- NH2/NH-terminated β-Si3N4(0001) with 6.0 NH2 nm⁻² and 6.0 NH nm⁻², N atom (in H6HfN3; bonded to 2 H and Hf; accepting an H bond from N; one of 3 alike) of the adsorbed product of the step N-HfCl(NH2)2* + NH3 → N-Hf(NH2)3* + HCl (earlier: HfCl4 binds at N-H and loses Cl as HCl, then NH3 replaces the grafted group's Cl with NH2, releasing HCl (twice)), coverage 0.67 × 10¹⁴ cm⁻²: r²SCAN ΔSCF on r²SCAN+rVV10 geometries (remark: not checked against measurements; the product may have lower forms) core-level N 1s binding-energy shift (relative to N bonded to 3 H in gaseous NH3) -4.36 eV, initial-state part of the N 1s shift (relative to N bonded to 3 H in gaseous NH3) -1.76 eV, final-state (screening) part of the N 1s shift (relative to N bonded to 3 H in gaseous NH3) -2.60 eV